{"compound": "KBi(C2O4)2·5H2O", "space_group": "Fdd2", "method": "r2SCAN+rVV10", "calculated direct band gap [eV]": 3.17, "calculated band gap with SOC [eV]": 3.08}
{"compound": "C22H32CdN12O10", "space_group": "P-1", "method": "r2SCAN + spin-orbit coupling", "valence-band spin splitting [meV]": 0.00, "linear spin-splitting coefficient for holes [eV Å]": 0.00, "conduction-band spin splitting [meV]": 0.00, "spin-splitting strength α in the conduction band [eV Å]": 0.00}
{"compound": "MnCrWV", "space_group": "F-43m", "method": "r2SCAN", "R(450 nm) [%]": 60, "R(550 nm) [%]": 59, "R(633 nm) [%]": 59, "R(650 nm) [%]": 59}
{"compound": "In3Zr2Mg3", "space_group": "Pmmm", "method": "r2SCAN", "R(450 nm) [%]": 48, "R(550 nm) [%]": 52, "R(633 nm) [%]": 54, "R(650 nm) [%]": 53}